Q: What does PBEsol give for MnCoNi6 (#123)?
A: The net magnetic moment μ is 1.1 μB per atom.

Task: estimate the LDA result for a (100)-oriented surface of ordered FeSe0.5Te0.5 (#59) (slab thickness = 7.8 Å).
Answer: net magnetic moment μ 0.5 μB per atom

Task: estimate the PBE result for TaCo3Al2 (#51).
Answer: net magnetic moment μ 0.3 μB per atom

Task: estimate the LDA result for the (001) surface of Fe2Si (I4/mmm) (17.6 Å film).
Answer: net magnetic moment μ 0.9 μB per atom

Q: What does PBEsol give for a nanosheet of CdCl2-type NiI2 (#166) (3 layers thick) (remark: not the ground state)?
A: The net magnetic moment μ is 0.7 μB per atom.

Q: What does PBEsol give for a (0001)-oriented film of Ru (approx. thickness 8 Å, Fe instead of the outermost Ru)?
A: The net magnetic moment μ is 1.2 μB per atom.

Task: estimate the PBE result for HfCoNiSi2 (#119).
Answer: net magnetic moment μ 0.2 μB per atom

Task: estimate the PBEsol result for FeCoO2 (#123) (remark: not the ground state).
Answer: net magnetic moment μ 1.7 μB per atom